- intermetallic FeNiCo6Al4 in Pmmm, m/n superlattice, m = 2, n = 2: PBEsol magnetization M 0.58 μB/atom
- intermetallic Li2Au2Ni in Pmmn, m/n superlattice, m = 2, n = 2: BEEF-vdW (remark: doubtful) magnetization M 0.04 μB/atom
- ordered Fe3Al0.5Ga0.5 in P4/mmm, m/n superlattice, m = 1, n = 1: WC magnetization M 1.46 μB/atom
- Tb2CuInC (terbium copper indium carbide) in P4/mmm: r2SCAN magnetization M 2.50 μB/atom
- intermetallic TiNi2Pt2 in P2/m, m/n superlattice, m = 1, n = 1: HSE06 magnetization M 0.50 μB/atom
- VTe2 (vanadium ditelluride) in P-3m1: LDA+SOC magnetization M 0.32 μB/atom
- intermetallic BaMg2Co in Cmcm: r2SCAN magnetization M 0.34 μB/atom
- ReWTe4 in P-3m1, 2 + 2 superlattice: LDA magnetization M 0.00 μB/atom
- L12 CrPt3: PBEsol+SOC magnetization M 0.67 μB/atom [experiment: saturation moment per atom 0.545 μB (Cu3Au type, 0 K, ordered state)]
- Fe6ScAlN (iron scandium aluminum nitride) in P4mm, m/n superlattice, m = 1, n = 1: r2SCAN magnetization M 1.37 μB/atom
- intermetallic MnMoCo2Ni4 in P4/mmm, m/n superlattice, m = 1, n = 1: SCAN+rVV10 magnetization M 0.92 μB/atom
- Fe2ZnSi (iron zinc silicide) in P4/mmm: MS1 magnetization M 0.26 μB/atom
- ordered Fe2NiAl0.5Ga0.5 in P-4m2, m/n superlattice, m = 1, n = 1: LDA magnetization M 1.15 μB/atom
- intermetallic Y2FeAg in P4/mmm: r²SCAN+SOC magnetization M 0.27 μB/atom
- HoOH in F-43m: PBE0 magnetization M 1.33 μB/atom
- HoTiGe (holmium titanium germanide) in P4/nmm: PBEsol+U magnetization M 1.25 μB/atom